Relaxed structures from a DFT study of these cases:
- a 2-atom Re cluster on bare monoclinic HfO2(-111)
- a single Re adatom on bare monoclinic HfO2(-111)
- a 3-atom Re cluster on bare monoclinic HfO2(-111)
- a 4-atom Re cluster on bare monoclinic HfO2(-111)
- a 5-atom Re cluster on bare monoclinic HfO2(-111)
- a 6-atom Re cluster on bare monoclinic HfO2(-111)

They can include metastable forms and reference structures, such as a clean host or a free molecule. Learned potentials proposed many of the starting structures, and made any amorphous part.

A slab (Hf36O72Re4), relaxed in r2SCAN+rVV10 with the first 36 atoms held:
112
Lattice="11.8704 0 0 -4.9449 11.0328 0 0 0 27.3" pbc="T T F"
O 7.924 3.174 2
O 2.319 6.852 2
O -3.286 10.529 2
O 10.59 0.416 2.448
O 4.985 4.093 2.448
O -0.62 7.771 2.448
O 4.385 0.5 2.553
O -1.22 4.177 2.553
O 5.045 7.855 2.553
O 8.164 0.628 2.949
Hf 9.442 2.306 2.904
O 2.559 4.306 2.949
Hf 3.837 5.984 2.904
O -3.046 7.983 2.949
Hf -1.768 9.662 2.904
O 1.771 1.988 3.136
O 8.036 5.665 3.136
O 2.431 9.343 3.136
Hf 3.79 2.556 3.16
Hf -1.815 6.234 3.16
Hf 4.451 9.911 3.16
Hf 6.25 0.095 3.445
Hf 0.579 0.316 3.425
Hf 0.645 3.772 3.445
Hf 6.844 3.994 3.425
Hf 6.91 7.45 3.445
Hf 1.239 7.671 3.425
O 5.826 2.098 3.943
O 0.221 5.776 3.943
O 6.486 9.454 3.943
O -0.571 2.208 4.154
O 5.695 5.886 4.154
O 0.09 9.564 4.154
O 8.513 3.06 4.492
O 2.908 6.738 4.492
O -2.697 10.416 4.492
O 3.748 2.904 5.127
O -1.869 6.585 5.138
O 4.394 10.28 5.119
O 6.639 0.189 5.502
O 1.036 3.857 5.496
O 7.301 7.511 5.494
O 0.226 0.276 5.724
O 6.508 3.957 5.73
O 0.888 7.629 5.734
Hf 5.494 2.023 6.027
Hf -0.124 5.708 6.028
Hf 6.139 9.382 6.043
O 4.867 7.779 6.146
O 4.217 0.436 6.196
O -1.392 4.108 6.16
Hf -0.287 2.236 6.282
Hf 5.985 5.93 6.265
Hf 0.377 9.614 6.297
Hf 8.547 3.562 6.493
Hf 2.931 7.239 6.487
Hf -2.677 10.865 6.487
O 9.662 1.681 6.631
O 4.04 5.363 6.582
O -1.55 9.025 6.585
Hf 8.387 0.069 6.748
Hf 2.777 3.781 6.714
Hf -2.839 7.453 6.765
O 1.794 1.831 7.029
O 8.03 5.537 7.091
O 2.402 9.21 7.058
O -3.984 9.266 7.205
O 7.23 1.947 7.279
O 1.611 5.607 7.269
O 4.533 2.907 7.63
O 5.081 10.138 7.623
O -1.084 6.53 7.664
O -0.175 2.87 8.279
O 6.009 6.457 8.272
O 0.388 10.103 8.325
O 8.891 3.585 8.603
O 3.223 7.241 8.59
O -2.292 10.92 8.636
O 2.439 3.696 8.804
O 8.038 0.048 8.864
O -3.108 7.461 8.886
O 0.115 0.227 9.014
Hf 1.509 1.737 9.198
Hf 7.63 2.053 9.314
Hf 2.005 5.68 9.312
Hf 7.669 5.559 9.369
Hf 2.057 9.172 9.365
Hf -3.648 9.468 9.368
Hf 4.494 3.299 9.582
O 6.525 3.867 9.595
Hf -1.082 6.843 9.642
O 0.913 7.452 9.628
Hf 5.115 10.649 9.637
Hf -1.221 3.473 9.828
Hf 4.992 7.167 9.828
O 6.281 8.854 9.772
O 5.732 1.558 9.877
Hf -0.479 10.951 9.946
O 0.14 5.102 9.957
O 9.486 1.683 10.226
O 3.869 5.307 10.213
O 3.313 1.79 10.259
O -2.328 5.333 10.316
O 3.908 9.022 10.329
O -1.423 8.757 10.499
O 0.288 2.369 10.838
O 6.564 6.384 10.78
O 1.056 10.042 10.8
Re 6.957 9.454 11.748
Re 0.568 0.67 11.89
Re -2.573 9.578 11.867
Re -3.245 10.925 13.643

A slab (Hf36O72Re4), relaxed in r2SCAN+rVV10 with the first 36 atoms held:
112
Lattice="11.8704 0 0 -4.9449 11.0328 0 0 0 27.3" pbc="T T F"
O 7.924 3.174 2
O 2.319 6.852 2
O -3.286 10.529 2
O 10.59 0.416 2.448
O 4.985 4.093 2.448
O -0.62 7.771 2.448
O 4.385 0.5 2.553
O -1.22 4.177 2.553
O 5.045 7.855 2.553
O 8.164 0.628 2.949
Hf 9.442 2.306 2.904
O 2.559 4.306 2.949
Hf 3.837 5.984 2.904
O -3.046 7.983 2.949
Hf -1.768 9.662 2.904
O 1.771 1.988 3.136
O 8.036 5.665 3.136
O 2.431 9.343 3.136
Hf 3.79 2.556 3.16
Hf -1.815 6.234 3.16
Hf 4.451 9.911 3.16
Hf 6.25 0.095 3.445
Hf 0.579 0.316 3.425
Hf 0.645 3.772 3.445
Hf 6.844 3.994 3.425
Hf 6.91 7.45 3.445
Hf 1.239 7.671 3.425
O 5.826 2.098 3.943
O 0.221 5.776 3.943
O 6.486 9.454 3.943
O -0.571 2.208 4.154
O 5.695 5.886 4.154
O 0.09 9.564 4.154
O 8.513 3.06 4.492
O 2.908 6.738 4.492
O -2.697 10.416 4.492
O 3.729 2.874 5.139
O -1.856 6.571 5.138
O 4.366 10.238 5.103
O 6.619 0.189 5.485
O 1.044 3.854 5.51
O 7.289 7.482 5.5
O 0.232 0.288 5.717
O 6.505 3.953 5.731
O 0.894 7.611 5.737
Hf 5.482 2.027 6.028
Hf -0.112 5.708 6.047
Hf 6.134 9.38 6.05
O -1.379 4.115 6.18
O 4.237 0.429 6.276
Hf -0.283 2.236 6.277
Hf 5.977 5.914 6.298
O 4.881 7.77 6.251
Hf 0.39 9.594 6.284
Hf 8.557 3.544 6.465
O 4.011 5.352 6.54
Hf 2.933 7.217 6.504
O -1.529 9.013 6.546
Hf -2.667 10.859 6.495
O 9.638 1.716 6.564
Hf 8.367 0.091 6.705
Hf 2.773 3.763 6.749
Hf -2.815 7.458 6.742
O 2.409 9.198 7.043
O 1.789 1.808 7.073
O 8.064 5.523 7.064
O -3.938 9.273 7.122
O 7.222 1.936 7.267
O 1.626 5.604 7.317
O 5.123 10.367 7.508
O 4.55 2.941 7.643
O -1.059 6.547 7.686
O -0.203 2.787 8.293
O 0.346 9.962 8.344
O 5.958 6.098 8.354
O 8.84 3.581 8.6
O 3.24 7.28 8.672
O -2.42 10.822 8.672
O 2.433 3.654 8.849
O -3.138 7.378 8.847
O 3.029 11.006 8.83
O 6.088 8.68 9.01
Hf 7.763 5.382 9.229
O 0.051 0.169 9.301
Hf 1.508 1.706 9.277
Hf 7.578 2.011 9.308
Hf -3.885 9.319 9.324
Hf 2.02 5.659 9.367
Hf 2.013 9.135 9.385
Hf 4.498 3.244 9.611
Hf 5.015 10.632 9.551
Hf -1.113 6.851 9.679
O 0.897 7.419 9.69
O 5.678 1.453 9.761
O 6.548 3.782 9.78
Hf -1.171 3.396 9.881
Hf 5.049 7.18 9.866
Hf -0.564 10.819 9.918
O 0.153 5.062 9.972
O 9.425 1.641 10.163
O 3.884 5.265 10.244
O 3.31 1.708 10.292
O -2.303 5.29 10.312
O -1.506 8.831 10.516
O 3.899 9.046 10.53
O 0.259 2.236 10.829
O 6.775 6.354 10.802
O 1.017 10.01 10.808
Re 0.231 0.002 11.532
Re -3.069 9.284 11.782
Re 5.498 9.432 11.968
Re 7.086 7.785 12.11

A slab (Hf36O72Re4), relaxed in r2SCAN+rVV10 with the first 36 atoms held:
112
Lattice="11.8704 0 0 -4.9449 11.0328 0 0 0 27.3" pbc="T T F"
O 7.924 3.174 2
O 2.319 6.852 2
O -3.286 10.529 2
O 10.59 0.416 2.448
O 4.985 4.093 2.448
O -0.62 7.771 2.448
O 4.385 0.5 2.553
O -1.22 4.177 2.553
O 5.045 7.855 2.553
O 8.164 0.628 2.949
Hf 9.442 2.306 2.904
O 2.559 4.306 2.949
Hf 3.837 5.984 2.904
O -3.046 7.983 2.949
Hf -1.768 9.662 2.904
O 1.771 1.988 3.136
O 8.036 5.665 3.136
O 2.431 9.343 3.136
Hf 3.79 2.556 3.16
Hf -1.815 6.234 3.16
Hf 4.451 9.911 3.16
Hf 6.25 0.095 3.445
Hf 0.579 0.316 3.425
Hf 0.645 3.772 3.445
Hf 6.844 3.994 3.425
Hf 6.91 7.45 3.445
Hf 1.239 7.671 3.425
O 5.826 2.098 3.943
O 0.221 5.776 3.943
O 6.486 9.454 3.943
O -0.571 2.208 4.154
O 5.695 5.886 4.154
O 0.09 9.564 4.154
O 8.513 3.06 4.492
O 2.908 6.738 4.492
O -2.697 10.416 4.492
O 3.706 2.888 5.097
O -1.873 6.558 5.139
O 4.41 10.257 5.141
O 6.63 0.128 5.499
O 1.012 3.864 5.484
O 7.31 7.539 5.51
O 0.234 0.256 5.734
O 6.494 3.965 5.718
O 0.901 7.63 5.732
Hf 5.483 2.022 6.038
Hf -0.125 5.704 6.028
Hf 6.147 9.389 6.049
O 4.223 0.415 6.249
O 4.881 7.792 6.161
Hf -0.274 2.236 6.285
O -1.368 4.104 6.275
Hf 5.985 5.916 6.278
Hf 0.375 9.592 6.293
Hf 8.538 3.502 6.5
Hf 2.954 7.222 6.465
O -1.591 9.034 6.546
Hf -2.671 10.897 6.503
O 9.681 1.658 6.554
O 4.039 5.387 6.582
Hf 2.757 3.765 6.696
Hf -2.832 7.446 6.746
Hf 8.392 0.107 6.759
O 1.745 1.843 7.041
O 7.264 1.915 7.127
O 8.058 5.493 7.06
O 2.461 9.201 7.061
O 1.617 5.609 7.265
O -3.976 9.293 7.321
O 4.441 2.973 7.496
O -1.056 6.615 7.642
O 5.206 10.222 7.693
O 6.082 6.531 8.273
O 0.363 9.788 8.348
O -0.305 2.602 8.356
O 3.239 7.259 8.596
O 8.822 3.474 8.667
O -2.356 10.978 8.692
O 2.378 3.646 8.829
O -3.163 7.341 8.846
O 8.076 0.024 8.864
O 5.433 1.338 9.078
O 6.31 3.911 9.16
Hf 2.172 9.061 9.226
Hf 7.334 2.017 9.349
Hf 7.774 5.4 9.259
Hf 1.98 5.688 9.303
Hf 1.358 1.787 9.389
Hf -3.587 9.342 9.369
Hf 4.38 3.291 9.511
Hf -1.105 6.917 9.61
O 0.237 0.076 9.683
Hf 5.148 10.533 9.69
O 0.079 5.124 9.763
O 0.944 7.454 9.764
Hf -1.219 3.467 9.928
Hf 5.111 7.078 9.877
Hf -0.547 10.834 9.863
O 6.428 8.755 9.995
O 3.834 5.316 10.147
O -1.72 8.941 10.244
O -2.291 5.382 10.295
O 3.969 8.961 10.316
O 9.693 1.466 10.569
O 3.319 1.724 10.57
O 0.367 2.651 10.817
O 6.534 5.912 10.802
O 1.162 9.987 10.8
Re 6.488 3.568 11.438
Re 8.11 1.829 11.827
Re 4.875 1.997 12.033
Re 6.421 0.317 12.184

A slab (Hf36O72Re4), relaxed in r2SCAN+rVV10 with the first 36 atoms held:
112
Lattice="11.8704 0 0 -4.9449 11.0328 0 0 0 27.3" pbc="T T F"
O 7.924 3.174 2
O 2.319 6.852 2
O -3.286 10.529 2
O 10.59 0.416 2.448
O 4.985 4.093 2.448
O -0.62 7.771 2.448
O 4.385 0.5 2.553
O -1.22 4.177 2.553
O 5.045 7.855 2.553
O 8.164 0.628 2.949
Hf 9.442 2.306 2.904
O 2.559 4.306 2.949
Hf 3.837 5.984 2.904
O -3.046 7.983 2.949
Hf -1.768 9.662 2.904
O 1.771 1.988 3.136
O 8.036 5.665 3.136
O 2.431 9.343 3.136
Hf 3.79 2.556 3.16
Hf -1.815 6.234 3.16
Hf 4.451 9.911 3.16
Hf 6.25 0.095 3.445
Hf 0.579 0.316 3.425
Hf 0.645 3.772 3.445
Hf 6.844 3.994 3.425
Hf 6.91 7.45 3.445
Hf 1.239 7.671 3.425
O 5.826 2.098 3.943
O 0.221 5.776 3.943
O 6.486 9.454 3.943
O -0.571 2.208 4.154
O 5.695 5.886 4.154
O 0.09 9.564 4.154
O 8.513 3.06 4.492
O 2.908 6.738 4.492
O -2.697 10.416 4.492
O 3.734 2.888 5.141
O -1.886 6.568 5.117
O 4.4 10.236 5.131
O 6.64 0.179 5.497
O 1.028 3.812 5.505
O 7.29 7.548 5.494
O 0.249 0.275 5.728
O 6.489 3.939 5.737
O 0.883 7.634 5.724
Hf 5.485 2.029 6.038
Hf 6.15 9.377 6.03
Hf -0.125 5.705 6.051
O 4.219 0.431 6.19
O 4.888 7.789 6.234
Hf -0.287 2.232 6.287
O -1.377 4.097 6.264
Hf 5.989 5.927 6.303
Hf 0.372 9.595 6.273
O 9.623 1.678 6.517
Hf 8.525 3.545 6.492
Hf 2.932 7.183 6.486
Hf -2.658 10.89 6.486
O 4.056 5.335 6.556
O -1.568 9.055 6.58
Hf 8.383 0.1 6.718
Hf -2.844 7.438 6.733
Hf 2.78 3.775 6.755
O 8.021 5.523 7.04
O 2.441 9.184 7.029
O 1.78 1.831 7.108
O 1.645 5.596 7.183
O 7.212 1.914 7.288
O -3.984 9.294 7.29
O -1.146 6.632 7.569
O 5.222 10.306 7.63
O 4.538 2.865 7.678
O 5.96 6.329 8.327
O 0.458 10.136 8.3
O -0.321 2.448 8.351
O 8.816 3.522 8.594
O 3.236 7.234 8.615
O -2.355 10.927 8.635
O 3.102 11.026 8.807
O 2.453 3.676 8.856
O -3.2 7.346 8.85
O -0.11 5.036 9.239
Hf 2.202 9.091 9.214
Hf 1.491 1.74 9.293
Hf 7.602 1.96 9.349
O 0.755 7.518 9.308
Hf -3.6 9.359 9.345
Hf 7.577 5.472 9.394
Hf 1.897 5.675 9.375
Hf -1.234 6.833 9.592
Hf 5.189 10.625 9.595
Hf 4.492 3.163 9.661
O 6.506 3.724 9.697
O 0.302 0.146 9.82
Hf -1.305 3.482 9.775
O 6.366 8.851 9.797
Hf -0.503 10.711 9.902
O 5.747 1.355 9.972
Hf 5.002 7.185 9.954
O -1.746 8.954 10.22
O 3.289 1.613 10.338
O 9.47 1.603 10.25
O 4.132 5.168 10.27
O 9.477 5.292 10.32
O 3.986 9.138 10.257
O 6.606 6.349 10.821
O 0.986 9.548 10.833
O 0.436 2.875 10.869
Re 1.136 7.389 11.487
Re 1.017 4.584 11.727
Re 2.923 5.916 11.904
Re 0.399 6.189 13.255

A slab (Hf36O72Re4), relaxed in r2SCAN+rVV10 with the first 36 atoms held:
112
Lattice="11.8704 0 0 -4.9449 11.0328 0 0 0 27.3" pbc="T T F"
O 7.924 3.174 2
O 2.319 6.852 2
O -3.286 10.529 2
O 10.59 0.416 2.448
O 4.985 4.093 2.448
O -0.62 7.771 2.448
O 4.385 0.5 2.553
O -1.22 4.177 2.553
O 5.045 7.855 2.553
O 8.164 0.628 2.949
Hf 9.442 2.306 2.904
O 2.559 4.306 2.949
Hf 3.837 5.984 2.904
O -3.046 7.983 2.949
Hf -1.768 9.662 2.904
O 1.771 1.988 3.136
O 8.036 5.665 3.136
O 2.431 9.343 3.136
Hf 3.79 2.556 3.16
Hf -1.815 6.234 3.16
Hf 4.451 9.911 3.16
Hf 6.25 0.095 3.445
Hf 0.579 0.316 3.425
Hf 0.645 3.772 3.445
Hf 6.844 3.994 3.425
Hf 6.91 7.45 3.445
Hf 1.239 7.671 3.425
O 5.826 2.098 3.943
O 0.221 5.776 3.943
O 6.486 9.454 3.943
O -0.571 2.208 4.154
O 5.695 5.886 4.154
O 0.09 9.564 4.154
O 8.513 3.06 4.492
O 2.908 6.738 4.492
O -2.697 10.416 4.492
O 3.733 2.891 5.138
O -1.88 6.578 5.125
O 4.403 10.242 5.129
O 6.636 0.18 5.495
O 1.025 3.814 5.501
O 7.303 7.546 5.501
O 0.247 0.274 5.73
O 6.49 3.944 5.737
O 0.881 7.637 5.721
Hf 5.481 2.027 6.035
Hf -0.129 5.709 6.05
Hf 6.157 9.375 6.03
O 4.212 0.43 6.182
O -1.384 4.097 6.241
O 4.886 7.791 6.202
Hf -0.287 2.236 6.28
Hf 5.989 5.933 6.302
Hf 0.369 9.596 6.277
O 9.621 1.68 6.528
Hf 8.523 3.547 6.488
Hf 2.932 7.194 6.471
Hf -2.664 10.896 6.496
O 4.058 5.341 6.572
O -1.561 9.046 6.607
Hf 8.382 0.101 6.714
Hf 2.774 3.772 6.749
Hf -2.826 7.424 6.764
O 2.438 9.192 7.024
O 1.764 1.843 7.112
O 8.017 5.524 7.055
O 1.647 5.596 7.17
O 7.202 1.912 7.282
O -3.982 9.294 7.297
O -1.148 6.551 7.617
O 5.212 10.292 7.632
O 4.53 2.86 7.675
O -0.337 2.515 8.332
O 5.976 6.377 8.323
O 0.462 10.171 8.299
O 8.788 3.521 8.587
O 3.299 7.273 8.59
O -2.35 10.938 8.634
O 8.042 0.002 8.805
O 2.462 3.716 8.85
O -3.176 7.366 8.879
O 0.801 7.523 9.153
Hf 2.19 9.089 9.197
Hf 1.442 1.803 9.34
Hf 7.572 1.967 9.337
Hf 1.998 5.749 9.331
Hf -3.594 9.374 9.347
Hf 7.602 5.482 9.38
O -0.032 5.03 9.468
Hf 5.173 10.627 9.595
Hf 4.477 3.185 9.653
O 6.486 3.747 9.672
Hf -1.169 6.859 9.668
O 0.283 0.168 9.781
Hf -1.351 3.445 9.791
O 6.369 8.872 9.824
Hf -0.545 10.754 9.875
O 5.726 1.381 9.978
Hf 5.038 7.21 9.953
O 9.448 1.612 10.249
O -1.749 8.998 10.241
O 3.27 1.643 10.331
O 4.1 5.209 10.291
O 9.48 5.285 10.298
O 3.974 9.144 10.268
O 0.384 2.862 10.848
O 6.618 6.349 10.816
O 0.948 9.568 10.837
Re 0.767 4.804 11.545
Re 1.02 7.587 11.585
Re 2.772 5.908 11.849
Re 0.316 6.277 13.259

A slab (Hf36O72Re4), relaxed in r2SCAN+rVV10 with the first 36 atoms held:
112
Lattice="11.8704 0 0 -4.9449 11.0328 0 0 0 27.3" pbc="T T F"
O 7.924 3.174 2
O 2.319 6.852 2
O -3.286 10.529 2
O 10.59 0.416 2.448
O 4.985 4.093 2.448
O -0.62 7.771 2.448
O 4.385 0.5 2.553
O -1.22 4.177 2.553
O 5.045 7.855 2.553
O 8.164 0.628 2.949
Hf 9.442 2.306 2.904
O 2.559 4.306 2.949
Hf 3.837 5.984 2.904
O -3.046 7.983 2.949
Hf -1.768 9.662 2.904
O 1.771 1.988 3.136
O 8.036 5.665 3.136
O 2.431 9.343 3.136
Hf 3.79 2.556 3.16
Hf -1.815 6.234 3.16
Hf 4.451 9.911 3.16
Hf 6.25 0.095 3.445
Hf 0.579 0.316 3.425
Hf 0.645 3.772 3.445
Hf 6.844 3.994 3.425
Hf 6.91 7.45 3.445
Hf 1.239 7.671 3.425
O 5.826 2.098 3.943
O 0.221 5.776 3.943
O 6.486 9.454 3.943
O -0.571 2.208 4.154
O 5.695 5.886 4.154
O 0.09 9.564 4.154
O 8.513 3.06 4.492
O 2.908 6.738 4.492
O -2.697 10.416 4.492
O 3.72 2.852 5.116
O -1.894 6.538 5.13
O 4.41 10.245 5.131
O 6.635 0.148 5.501
O 1.015 3.847 5.498
O 7.291 7.558 5.509
O 0.234 0.276 5.734
O 6.495 3.945 5.718
O 0.877 7.603 5.74
Hf 5.475 2.015 6.031
Hf -0.11 5.694 6.035
Hf 6.148 9.389 6.038
O 4.231 0.399 6.243
O 4.879 7.795 6.229
Hf -0.303 2.251 6.291
O -1.386 4.096 6.292
Hf 5.975 5.926 6.279
Hf 0.374 9.572 6.302
Hf 8.517 3.536 6.493
O 4.044 5.353 6.507
Hf 2.922 7.18 6.509
O -1.605 9.034 6.541
Hf -2.656 10.885 6.486
O 9.634 1.672 6.57
Hf 8.366 0.062 6.724
Hf 2.82 3.778 6.733
Hf -2.861 7.444 6.745
O 1.746 1.86 7.046
O 2.453 9.161 7.034
O 7.986 5.515 7.06
O 7.229 1.907 7.246
O 1.603 5.571 7.289
O -3.985 9.338 7.331
O 4.551 2.874 7.58
O -1.135 6.6 7.592
O 5.194 10.272 7.646
O 5.89 6.345 8.321
O 0.357 9.809 8.328
O -0.304 2.568 8.428
O 8.737 3.544 8.63
O 3.205 7.151 8.629
O -2.353 11.03 8.68
O 2.61 3.686 8.792
O -3.285 7.355 8.82
O 3.037 10.992 8.793
Hf 1.419 1.769 9.179
Hf 7.53 1.931 9.288
Hf 7.55 5.473 9.345
Hf 2.07 9.016 9.311
Hf -3.587 9.416 9.384
Hf 1.88 5.611 9.466
Hf -1.219 6.843 9.55
O 5.575 1.277 9.633
O 6.455 3.722 9.64
O -0.071 5.047 9.559
Hf 5.107 10.634 9.6
O 0.218 0.21 9.729
Hf 4.524 3.052 9.702
O 0.815 7.369 9.685
Hf -1.419 3.523 9.907
Hf 5.015 7.28 9.912
O 6.373 8.883 9.863
Hf -0.519 10.571 10.044
O -1.706 8.79 10.084
O 9.387 1.571 10.189
O 9.419 5.357 10.313
O 3.938 9.103 10.28
O 6.458 6.252 10.792
O 1.092 9.837 10.822
O 3.391 6.227 10.963
O -2.021 10.976 11.5
Re 1.239 3.303 11.599
O -0.619 3.227 11.734
Re 3.029 1.752 11.857
Re 3.329 4.521 11.852
Re 4.882 2.961 12.454

A slab (Hf36O72Re4), relaxed in PBEsol with the first 36 atoms held:
112
Lattice="11.8704 0 0 -4.9449 11.0328 0 0 0 27.3" pbc="T T F"
O 7.924 3.174 2
O 2.319 6.852 2
O -3.286 10.529 2
O 10.59 0.416 2.448
O 4.985 4.093 2.448
O -0.62 7.771 2.448
O 4.385 0.5 2.553
O -1.22 4.177 2.553
O 5.045 7.855 2.553
O 8.164 0.628 2.949
Hf 9.442 2.306 2.904
O 2.559 4.306 2.949
Hf 3.837 5.984 2.904
O -3.046 7.983 2.949
Hf -1.768 9.662 2.904
O 1.771 1.988 3.136
O 8.036 5.665 3.136
O 2.431 9.343 3.136
Hf 3.79 2.556 3.16
Hf -1.815 6.234 3.16
Hf 4.451 9.911 3.16
Hf 6.25 0.095 3.445
Hf 0.579 0.316 3.425
Hf 0.645 3.772 3.445
Hf 6.844 3.994 3.425
Hf 6.91 7.45 3.445
Hf 1.239 7.671 3.425
O 5.826 2.098 3.943
O 0.221 5.776 3.943
O 6.486 9.454 3.943
O -0.571 2.208 4.154
O 5.695 5.886 4.154
O 0.09 9.564 4.154
O 8.513 3.06 4.492
O 2.908 6.738 4.492
O -2.697 10.416 4.492
O 3.73 2.878 5.138
O -1.856 6.571 5.14
O 4.362 10.237 5.099
O 6.614 0.189 5.482
O 1.043 3.859 5.509
O 7.289 7.482 5.499
O 0.233 0.286 5.713
O 6.507 3.953 5.728
O 0.897 7.61 5.733
Hf 5.477 2.023 6.02
Hf -0.117 5.707 6.043
Hf 6.131 9.374 6.041
O -1.382 4.112 6.172
O 4.877 7.766 6.242
O 4.235 0.425 6.272
Hf -0.278 2.239 6.274
Hf 5.983 5.917 6.295
Hf 0.391 9.595 6.282
Hf 8.554 3.542 6.462
Hf 2.93 7.215 6.504
O -1.528 9.012 6.545
Hf -2.674 10.854 6.497
O 9.64 1.718 6.566
O 4.016 5.355 6.551
Hf 8.362 0.097 6.697
Hf 2.773 3.766 6.751
Hf -2.812 7.462 6.753
O 2.404 9.198 7.044
O 1.79 1.81 7.063
O 8.066 5.522 7.061
O -3.942 9.266 7.117
O 7.221 1.936 7.261
O 1.629 5.605 7.318
O 5.108 10.364 7.489
O 4.548 2.935 7.636
O -1.057 6.549 7.688
O -0.188 2.817 8.283
O 5.973 6.116 8.35
O 0.346 9.959 8.347
O 8.847 3.58 8.598
O 3.24 7.291 8.687
O -2.414 10.809 8.663
O 2.436 3.651 8.85
O 3.022 11.006 8.822
O -3.131 7.384 8.859
O 6.058 8.685 8.985
O 0.03 0.201 9.204
Hf 7.775 5.376 9.217
Hf 1.516 1.693 9.258
Hf 7.578 2.013 9.299
Hf -3.925 9.332 9.32
Hf 2.025 5.659 9.365
Hf 2.013 9.133 9.38
Hf 5.009 10.651 9.52
Hf 4.498 3.237 9.601
Hf -1.113 6.847 9.685
O 0.895 7.418 9.688
O 5.685 1.454 9.782
O 6.546 3.782 9.752
Hf -1.162 3.392 9.871
Hf 5.059 7.173 9.866
Hf -0.565 10.813 9.923
O 0.161 5.062 9.99
O 9.425 1.639 10.15
O 3.89 5.26 10.232
O 3.318 1.695 10.279
O -2.293 5.28 10.304
O 3.939 9.065 10.546
O -1.488 8.827 10.573
O 0.248 2.196 10.819
O 6.78 6.314 10.801
O 1.022 10.005 10.805
Re -4.711 11.025 11.422
Re -3.065 9.281 11.773
Re 5.552 9.413 11.939
Re 7.11 7.76 12.079

A slab (Hf36O72Re4), relaxed in rev-vdW-DF2 with the first 36 atoms held:
112
Lattice="11.8704 0 0 -4.9449 11.0328 0 0 0 27.3" pbc="T T F"
O 7.924 3.174 2
O 2.319 6.852 2
O -3.286 10.529 2
O 10.59 0.416 2.448
O 4.985 4.093 2.448
O -0.62 7.771 2.448
O 4.385 0.5 2.553
O -1.22 4.177 2.553
O 5.045 7.855 2.553
O 8.164 0.628 2.949
Hf 9.442 2.306 2.904
O 2.559 4.306 2.949
Hf 3.837 5.984 2.904
O -3.046 7.983 2.949
Hf -1.768 9.662 2.904
O 1.771 1.988 3.136
O 8.036 5.665 3.136
O 2.431 9.343 3.136
Hf 3.79 2.556 3.16
Hf -1.815 6.234 3.16
Hf 4.451 9.911 3.16
Hf 6.25 0.095 3.445
Hf 0.579 0.316 3.425
Hf 0.645 3.772 3.445
Hf 6.844 3.994 3.425
Hf 6.91 7.45 3.445
Hf 1.239 7.671 3.425
O 5.826 2.098 3.943
O 0.221 5.776 3.943
O 6.486 9.454 3.943
O -0.571 2.208 4.154
O 5.695 5.886 4.154
O 0.09 9.564 4.154
O 8.513 3.06 4.492
O 2.908 6.738 4.492
O -2.697 10.416 4.492
O 4.363 10.244 5.111
O 3.727 2.877 5.154
O -1.862 6.576 5.157
O 6.62 0.189 5.497
O 1.047 3.861 5.524
O 7.294 7.484 5.512
O 0.228 0.284 5.733
O 6.505 3.95 5.749
O 0.891 7.608 5.754
Hf 5.478 2.024 6.043
Hf -0.12 5.71 6.065
Hf 6.138 9.378 6.053
O -1.388 4.111 6.186
O 4.231 0.424 6.294
Hf -0.279 2.241 6.301
Hf 5.981 5.916 6.32
O 4.878 7.766 6.268
Hf 0.389 9.595 6.309
Hf 8.55 3.534 6.485
Hf 2.927 7.211 6.525
Hf -2.68 10.849 6.517
O 9.643 1.705 6.601
O 4.013 5.35 6.565
O -1.532 9.008 6.572
Hf 8.363 0.079 6.73
Hf 2.771 3.76 6.779
Hf -2.821 7.454 6.788
O 1.787 1.81 7.094
O 8.061 5.519 7.096
O 2.402 9.194 7.069
O -3.953 9.264 7.166
O 7.216 1.926 7.303
O 1.62 5.603 7.357
O 5.101 10.315 7.534
O 4.552 2.929 7.681
O -1.062 6.534 7.732
O -0.195 2.835 8.322
O 5.957 6.108 8.389
O 0.347 9.956 8.395
O 8.846 3.578 8.635
O 3.244 7.289 8.723
O -2.39 10.823 8.701
O 2.44 3.651 8.893
O -3.141 7.378 8.913
O 3.034 10.993 8.875
O 6.096 8.689 9.121
O 0.037 0.209 9.186
Hf 1.509 1.698 9.306
Hf 7.765 5.377 9.273
Hf 7.582 2.003 9.353
Hf 2.017 5.656 9.42
Hf 2.016 9.132 9.444
Hf -3.874 9.362 9.396
Hf 5.036 10.63 9.576
Hf 4.495 3.231 9.663
Hf -1.124 6.846 9.741
O 0.887 7.42 9.742
O 5.681 1.44 9.826
O 6.545 3.775 9.829
Hf -1.167 3.39 9.934
Hf 5.049 7.16 9.929
Hf -0.569 10.809 9.985
O 0.159 5.06 10.061
O 9.425 1.632 10.221
O 3.878 5.262 10.314
O 3.307 1.695 10.364
O -2.308 5.275 10.381
O -1.542 8.826 10.619
O 3.941 9.046 10.621
O 0.256 2.196 10.878
O 6.763 6.31 10.87
O 1.021 9.995 10.881
Re -4.724 10.992 11.531
Re -3.107 9.235 11.904
Re 5.523 9.397 12.088
Re 7.063 7.715 12.226
